{"formula": "Zn2Au4MgLa", "sg": "R-3m, No. 166", "xc": "r2SCAN meta-GGA", "400–700 nm absorption cross section per volume of a sphere in water in the small-particle limit [μm²/μm³]": 18, "700–1350 nm absorption cross section per volume of a sphere in water in the small-particle limit [μm²/μm³]": 3.3}
{"formula": "Ti5La4O2S12", "sg": "Amm2, No. 38", "xc": "r2SCAN meta-GGA", "formation energy from the elements [eV per atom]": -2.23}